Simulation summary

[PW91] hexagonal MoP (molybdenum phosphide) (No. 187): DOS within ~0.2 eV of E_F = 0.406 states/eV per atom, mean Fermi velocity ⟨v_F⟩ = 6.001 10⁵ m/s